First-principles data

We ran PBEsol on HSE06 geometries on the gallium–fluorine complex (Ga(Al)–F(O)) in alpha-alumina (R3̄c, #167) (charge 0, spin 1/2, about C1 symmetry, nucleus: Al with 6 O at 1.82 to 1.99 Å, 3.62 Å from the atom with the most spin) (remark: this charge is never the stable one) and found that its ²⁷Al quadrupolar coupling constant is -3.70 MHz and its N↑ − N↓ in the atom's Voronoi cell is 0.004 electrons.
We ran DD-PBE0 on HSE06 geometries on Ge on Al's site next to Ti on Al's site in wurtzite AlN (P63mc) (charge -1, spin 1/2, about Cs symmetry, nucleus: Al with 4 N at 1.80 to 1.91 Å, 3.05 Å from the atom with the most spin, mean of 2 alike) and found that its ²⁷Al quadrupolar coupling constant is -6.52 MHz and its N↑ − N↓ in the atom's Voronoi cell is 0.002 electrons.